DFT results

## InAl$_{5}$P$_{3}$Sb$_{3}$ (space group P3m1, No. 156), neutral vacancy on the P sublattice (site 1 of 3), 48 atoms/cell
DFT (r2SCAN) results
mean radial shift ⟨Δr⟩ of the defect's first neighbours (negative if inward): -0.313 Å
maximum host-atom displacement Δr$_{max}$: 0.972 Å

## Mg$_{2}$Zn$_{2}$STe$_{3}$ (space group Pm, No. 6), I substituting for S, 1/4 substitution
DFT (r2SCAN) results
remark: doubtful
substitutional energy: 2.18 eV

## Hf$_{3}$C$_{2}$O (space group C2/m, No. 12), (1 0 0) face, 9.7 Å thick film
DFT (PBEsol) results
surface energy σ: 2.73 J/m2

## Ta$_{4}$BiS$_{7}$ (space group Cm, No. 8), intermediate pair configuration
HSE06+D3(BJ) results
mean density of states in a window of roughly ±0.4 eV centred on E$_{F}$: 0.406 states/eV per atom

## MgAg$_{3}$In$_{3}$ (space group R$\bar{3}$, No. 148), (10$\bar{1}$1) face, 12.7 Å thick film
DFT (PBEsol) results
work function φ: 4.15 eV

## Sc3HfAl8 (space group Cm), neutral Sc vacancy (next to 12 Al, 1 Hf and 3 Sc), 36-atom cell
GAM results
mean density of states in a window of roughly ±0.4 eV centred on E$_{F}$: 0.495 states/eV per atom

## Zr$_{2}$MoN$_{3}$ (space group C2/m, No. 12), (1 0 0) face, 11.4 Å thick film
DFT (PBEsol) results
mean density of states in a window of roughly ±0.2 eV centred on E$_{F}$: 0.364 states/eV per atom

## Cd3ZnS3Te (space group Cm), (010) surface, 8.3 Å film
hybrid DFT (HSE06) results
computed E$_{g}$^dir: 2.686 eV